LuTaO4 (lutetium tantalate) in C2/m, #12, (001) surface, 13.4 Å slab by HSEsol+SOC -> ionization energy 8.51 eV